Calculated properties

formula & system & functional & remark & energy of the +1/-1 charge transition level above the valence-band maximum of silicon [eV] \\
\hline
interstitial H near the interface of SiO2 on Si(110) & 0.0 Å into the Si from interface 2, bonded to 1 O at charge +1, bonded to 1 Si at charge -1 & HISS & one site in one model; its depth differs with its charge; the same calculation in HSE06 missed its lab check & 1.14 \\
interstitial H near the interface of Si3N4 on Si(001) & 1.5 Å into the amorphous Si3N4 from interface 1, bonded to 1 N at charge +1, bonded to 1 Si at charge -1 & HISS & one site in one model; the same calculation in HSE06 missed its lab check & 1.14 \\